Calculated properties

r2SCAN+rVV10 gives monoclinic Tm2GeTe4 [P2] (remark: 4f levels left out) a calculated minimum direct energy gap of 1.22 eV.
r2SCANh gives orthorhombic Pd2TiO6 [Cmmm] a calculated minimum direct energy gap of 0.51 eV, a calculated band gap with SOC of 0.54 eV, a ρ_calc of 6.32 g cm⁻³ and an energy relative to the most stable decomposition products of 48 meV/atom.
DFT-HSE06 gives IrP2 [P21/c] a calculated minimum direct energy gap of 2.14 eV and a calculated band gap with SOC of 1.20 eV. As measured, it has an optical gap of 1.1 eV (298 K).
DFT-HSE06 predicts that hexagonal TlGaO3 [P6_3/mmc] has a calculated minimum direct energy gap of 1.94 eV.
DFT-HSE06 predicts that orthorhombic Li2BeO2 [Ibam] has a calculated minimum direct energy gap of 7.54 eV.
DFT-HSE06 gives monoclinic CrTeI [P2_1/m] a calculated minimum direct energy gap of 1.66 eV.
DFT-HSE06 predicts that Mn2Os2O7 [I4122] has a calculated minimum direct energy gap of 1.45 eV.
r2SCAN+rVV10 predicts that monoclinic CuIn3Te5 [C2] has a calculated minimum direct energy gap of 0.52 eV.
DFT-HSE06 predicts that cubic NaRuAlH6 [F-43m] has a calculated minimum direct energy gap of 1.91 eV.
r2SCAN+U gives monoclinic Ca3Cu8O11 [P2/m] a calculated minimum direct energy gap of 1.53 eV.
r2SCAN+U predicts that triclinic Nb2VO5 [P-1] has a calculated minimum direct energy gap of 0.36 eV.
BEEF-vdW predicts that Rb3CaY3Te7 [P3m1] has a calculated minimum direct energy gap of 1.09 eV and a calculated band gap with SOC of 0.49 eV.